Calculated properties

compound; symmetry; method; remark; bulk over shear modulus; longitudinal sound speed [km/s]; transverse sound speed [km/s]; mean sound speed [km/s]; Debye temperature [K]; minimum lattice thermal conductivity [W/(m K)]
MgCu3Al2; P4/mmm; r2SCAN meta-GGA; metallic, and in good metals electrons carry most of the heat; 2.29; 5.60; 2.94; 3.29; 410; 1.1
Co3Si; Fm-3m, #225; r2SCAN meta-GGA; metallic, and in good metals electrons carry most of the heat; 2.21; 6.72; 3.57; 3.99; 540; 1.6